r2SCAN ΔSCF on r2SCAN+rVV10 geometries predicts that a surface Rh atom (bonded to 9 Rh, and to 2 O of the adsorbate; 0.1 Å above the adsorbate-free surface's top heavy atom; one of 2 alike) beside intact adsorbed RuO4 on Rh(111) (clean surface) (coverage 1.01 per nm²) (remark: its lab check passed, but had no case like this; partly dissociated, with a bond stretched by over 18%; at best metastable, as a reacted form is lower) has a Rh 3d5/2 core-level binding energy relative to EF (calibrated against one experimental peak) of 307.43 eV, a XPS chemical shift of Rh 3d5/2 from the substrate component of 0.21 eV, a Rh 3d5/2 CLS in the initial-state approximation, relative to the substrate peak of 0.14 eV and a relaxation contribution to the Rh 3d5/2 chemical shift with respect to the substrate peak of 0.07 eV.